[DFT-r2SCAN] rhombohedral TiBaO3, Pt_i center (remark: the spin is unsure; a lower state may be missing): μ_Pt in the PAW sphere at defect charge state q = +4 = 0.56 Bohr magnetons, μ_Pt in the PAW sphere at defect charge state q = +3 = 0.36 Bohr magnetons